Calculated properties

## gaseous [InCl3]2, name: indium trichloride dimer
G0W0@ωB97X-D3(BJ)//ωB97X-D3(BJ) results
remark: not checked against measurements
negative of the energy of occupied level 14 relative to vacuum, counted from the highest, degenerate levels grouped: 26.9 eV
negative of the energy of occupied level 15 relative to vacuum, counted from the highest, degenerate levels grouped: 26.9 eV
negative of the energy of occupied level 16 relative to vacuum, counted from the highest, degenerate levels grouped: 27.2 eV

## gaseous AlCl2(NMe2), name: dichloro(dimethylamido)aluminium
G0W0@ωB97X-D3(BJ)//ωB97X-D3(BJ) results
remark: not checked against measurements
negative of the energy of occupied level 14 relative to vacuum, counted from the highest, degenerate levels grouped: 20.7 eV
negative of the energy of occupied level 15 relative to vacuum, counted from the highest, degenerate levels grouped: 23.2 eV
negative of the energy of occupied level 16 relative to vacuum, counted from the highest, degenerate levels grouped: 25.1 eV
negative of the energy of occupied level 17 relative to vacuum, counted from the highest, degenerate levels grouped: 27.9 eV

## gaseous GaH2Ph, name: dihydrido(phenyl)gallium
G0W0@ωB97X-D3(BJ)//ωB97X-D3(BJ) results
remark: not checked against measurements
negative of the energy of occupied level 14 relative to vacuum, counted from the highest, degenerate levels grouped: 23.6 eV
negative of the energy of occupied level 15 relative to vacuum, counted from the highest, degenerate levels grouped: 26.0 eV
negative of the energy of occupied level 16 relative to vacuum, counted from the highest, degenerate levels grouped: 26.3 eV

## gaseous InBr3(NCMe), name: (acetonitrile)tribromoindium
G0W0@ωB97X-D3(BJ)//ωB97X-D3(BJ) results
remark: not checked against measurements
negative of the energy of occupied level 14 relative to vacuum, counted from the highest, degenerate levels grouped: 26.6 eV
negative of the energy of occupied level 15 relative to vacuum, counted from the highest, degenerate levels grouped: 30.7 eV

## gaseous GaCl2(iPr-amd), name: dichloro(N,N'-diisopropylacetamidinato)gallium
G0W0@ωB97X-D3(BJ)//ωB97X-D3(BJ) results
remark: not checked against measurements
negative of the energy of occupied level 14 relative to vacuum, counted from the highest, degenerate levels grouped: 15.6 eV
negative of the energy of occupied level 15 relative to vacuum, counted from the highest, degenerate levels grouped: 16.0 eV
negative of the energy of occupied level 16 relative to vacuum, counted from the highest, degenerate levels grouped: 17.0 eV
negative of the energy of occupied level 17 relative to vacuum, counted from the highest, degenerate levels grouped: 17.4 eV
negative of the energy of occupied level 18 relative to vacuum, counted from the highest, degenerate levels grouped: 18.2 eV
negative of the energy of occupied level 19 relative to vacuum, counted from the highest, degenerate levels grouped: 19.3 eV

## gaseous GaH2(hmds), name: (bis(trimethylsilyl)amido)dihydridogallium
G0W0@ωB97X-D3(BJ)//ωB97X-D3(BJ) results
remark: not checked against measurements
negative of the energy of occupied level 14 relative to vacuum, counted from the highest, degenerate levels grouped: 16.3 eV
negative of the energy of occupied level 15 relative to vacuum, counted from the highest, degenerate levels grouped: 21.9 eV
negative of the energy of occupied level 16 relative to vacuum, counted from the highest, degenerate levels grouped: 22.5 eV
negative of the energy of occupied level 17 relative to vacuum, counted from the highest, degenerate levels grouped: 22.8 eV
negative of the energy of occupied level 18 relative to vacuum, counted from the highest, degenerate levels grouped: 24.7 eV
negative of the energy of occupied level 19 relative to vacuum, counted from the highest, degenerate levels grouped: 26.0 eV

## gaseous In(acac)3, name: tris(acetylacetonato)indium
G0W0@ωB97X-D3(BJ)//ωB97X-D3(BJ) results
remark: not checked against measurements
negative of the energy of occupied level 14 relative to vacuum, counted from the highest, degenerate levels grouped: 14.9 eV
negative of the energy of occupied level 15 relative to vacuum, counted from the highest, degenerate levels grouped: 15.6 eV
negative of the energy of occupied level 16 relative to vacuum, counted from the highest, degenerate levels grouped: 15.9 eV
negative of the energy of occupied level 17 relative to vacuum, counted from the highest, degenerate levels grouped: 16.5 eV
negative of the energy of occupied level 18 relative to vacuum, counted from the highest, degenerate levels grouped: 17.2 eV
negative of the energy of occupied level 19 relative to vacuum, counted from the highest, degenerate levels grouped: 18.3 eV